Calculations on diffusion of the pair of substitutional S and a vacancy on Al sites along the Σ5 (310)[001] symmetric tilt grain boundary in CsCl-type RuAl with RPBE (remark: not checked against measurements; the defect's lowest form includes an antisite, and might come apart; not relaxed in its magnetic state) yield a segregation energy from the same defect in bulk RuAl (negative if bound) of -2.27 eV.